Calculated properties

We ran MACE-MPA-0 (machine-learned potential) on Fe5B2Ge [I4/mcm] and found that its heat of formation is -0.25 eV atom⁻¹.
When Y3LuSc4In2N10 [C2] is calculated with DFT-PBEsol, the heat of formation is -1.52 eV atom⁻¹.
When ZrVAg [P4/nmm] is calculated with DFT-HSE06 (remark: doubtful: it includes the strain energy of another functional's geometry), the heat of formation is 0.01 eV atom⁻¹.
When Ni3B [I-4] is calculated with DFT-HSE06 (remark: doubtful: it includes the strain energy of another functional's geometry), the heat of formation is -0.09 eV atom⁻¹. Experimentally, Ni3B (orthorhombic, Pnma) has a formation enthalpy of -88.9 kJ/mol (298 K).